First-principles data

clinocervantite (antimony dioxide) / r²SCAN / hole mass (at 14° from [10−1]) 0.82 m_e / hole mass (at 29° from [101]) 4.3 m_e / hole mass (along b) 6.4 m_e